Calculated properties

RuMoV (100) (P4/nmm, no. 129), 4.5 Å film
functional: DFT (PBEsol)
WF: 4.21 eV

Mo₃W₄ (110) (C2/m, no. 12), 4.3 Å film
functional: HSE06 hybrid DFT
WF: 4.61 eV

NbW2Mo4 (I4mm), (100) surface, 7.9 Å film
functional: HSE06 hybrid DFT
WF: 3.92 eV

NiTi₂ (101) (I4/mcm, no. 140), 13.2 Å film
functional: DFT (PBEsol)
WF: 3.90 eV

Hf₄CN₃ (110) (P4/mmm, no. 123), 9.1 Å film
functional: DFT (PBEsol)
WF: 2.42 eV

LaAu2Ag2 (I4/mmm), (100) surface, 4.0 Å film
functional: WC
WF: 3.83 eV

Ga₂ZnPd₂Y (112̄0) (P3̄m1, no. 164), 4.3 Å film
functional: DFT (PBEsol)
WF: 4.44 eV

Ga₄Au₂Sc₃ (001) (C2/m, no. 12), 21.9 Å film
functional: DFT (PBEsol)
WF: 4.13 eV

VNbB (001) (I4/mmm, no. 139), 6.5 Å film
functional: r2SCAN+D3(BJ)
WF: 3.50 eV

Hf₅ScC₆ (010) (C2/m, no. 12), 14.7 Å film
functional: r2SCAN meta-GGA
WF: 3.83 eV

TiAu2Zn2 (Cmcm), (001) surface, 8.6 Å film
functional: r2SCAN+SOC
WF: 4.48 eV

Cu₆Ag (112̄0) (R3̄, no. 148), 3.4 Å film
functional: DFT (PBEsol)
WF: 4.70 eV

Bi₂AsS (112̄0) (R3̄m, no. 166), 4.0 Å film
functional: r2SCAN+SOC
WF: 4.17 eV

Cu₂Ba₃Si₄ (110) (C2/m, no. 12), 7.7 Å film
functional: r2SCAN meta-GGA
WF: 2.93 eV

ZnNiIrBa (112̄0) (R3m, no. 160), 4.3 Å film
functional: r2SCAN meta-GGA
WF: 3.47 eV

MoVC2 (P-3m1), (10-10) surface, 9.9 Å film
functional: r2SCAN meta-GGA
WF: 4.59 eV